Simulation summary

tetragonal strontium titanium trioxide in I4/mcm, Br_O (6-fold site), 1 out of 24 | PBEsol (remark: doubtful) | net spin moment of the cell 0.241 μB | largest spin moment on one atom 0.029 μB
Hf4CrN3 in P63/mmc, C_N (site 2 of 2), dopant: C, 16.7% | rMGGAC (remark: doubtful) | net spin moment of the cell 5.298 μB
In5AlAs3Sb3 in P3m1, neutral In_Sb (site 2 of 3), 36-atom supercell | vdW-DF2 (remark: doubtful) | net spin moment of the cell 0.432 μB | largest spin moment on one atom 0.055 μB
Cs3AuO (caesium auride oxide) in P63/mmc, N_O, 1 out of 6 | PBEsol | net spin moment of the cell 0.998 μB | largest spin moment on one atom 0.624 μB
WAlO4 in C2/m, As substituting for O (site 3 of 3), 1 in 24 | r2SCAN+D3(BJ) | net spin moment of the cell 1 μB | largest spin moment on one atom 0.216 μB
AgTeO3 in P21/m, Br substituting for Te (6-fold site), 1 in 8 | PBEsol | net spin moment of the cell 1 μB | largest spin moment on one atom 0.305 μB
Mg2V2O7 (magnesium pyrovanadate) in C2/m, neutral Va_O (4-fold site), 33-atom supercell | r²SCAN | net spin moment of the cell 2 μB | largest spin moment on one atom 0.628 μB
VTaMo2O10 in P4mm, W_Mo, 1 out of 4 | HSE12 | net spin moment of the cell 4 μB | largest spin moment on one atom 0.871 μB
KMnCO3F in P-6c2, neutral V_K, 42-atom supercell | PBEsol (remark: not the ground state) | net spin moment of the cell 29 μB | largest spin moment on one atom 4.080 μB
GeS (germanium(II) sulfide), Cu_Ge in a sheet, 1 out of 16 | r²SCAN | net spin moment of the cell 1 μB | largest spin moment on one atom 0.221 μB
rock-salt CaO in Fm-3m, Bi substituting for Ca, 1 in 16 | PBEsol (remark: doubtful: the moment doesn't fit the electron count, so bands are partly filled on this k-mesh) | net spin moment of the cell 0.778 μB | largest spin moment on one atom 0.139 μB
ScSb3Se4Te2, Cd substituting for Sb (site 3 of 3) in a sheet, 1 in 6 | LAK (remark: doubtful) | net spin moment of the cell 0.001 μB | largest spin moment on one atom 0.000 μB